Calculated properties

We ran DFT (r2SCAN) on a (11-22) slab of ZnNiCa [#189] (spin-restricted) and found that its surface energy σ is 0.97 J m-2.
We ran DFT (r2SCAN) on a (331) slab of zinc blende calcium telluride (remark: may be polar) and found that its surface energy σ is 0.53 J m-2.
We ran DFT-PBEsol on a (211) slab of AlOs [#221] and found that its surface energy σ is 2.82 J m-2.
We ran r²SCAN+rVV10 on a (211) slab of HgRb2AsBr6 [#225] and found that its surface energy σ is 0.15 J m-2.
When a (010) slab of Ba2NaO [#67] is calculated with DFT (r2SCAN), the surface energy σ is 0.24 J m-2.
We ran DFT (r2SCAN) on a (31-1) slab of Fe11Mo6C5 [#12] and found that its surface energy σ is 2.66 J m-2.
When a (010) slab of VBiSr2O6 [#36] is calculated with DFT (r2SCAN), the surface energy σ is 0.58 J m-2.
We ran r²SCAN+rVV10 on a (116) slab of Ag2Pd5Ce [#139] and found that its surface energy σ is 1.63 J m-2.
We ran r²SCAN+rVV10 on a (010) slab of ZnMg2S3 [#36] and found that its surface energy σ is 0.68 J m-2.
We ran r²SCAN+rVV10 on a (210) slab of MnP-type nickel germanide (spin-restricted) and found that its surface energy σ is 1.73 J m-2.
When a (012) slab of BiCaO3 [#14] is calculated with r²SCAN+rVV10, the surface energy σ is 0.98 J m-2.
We ran DFT (r2SCAN) on a (010) slab of NbHf4Ge4 [#62] and found that its surface energy σ is 1.48 J m-2.
When a (203) slab of MnMoNb4 [#123] (spin-restricted) is calculated with DFT (r2SCAN), the surface energy σ is 2.79 J m-2.
When a (111) slab of Tc5Si3 [#140] is calculated with DFT (r2SCAN), the surface energy σ is 2.39 J m-2.
When a (110) slab of Mo2Nb7 [#71] is calculated with DFT (r2SCAN), the surface energy σ is 2.39 J m-2.
We ran DFT (r2SCAN) on a (111) slab of barium hexatitanate [#2] and found that its surface energy σ is 0.87 J m-2.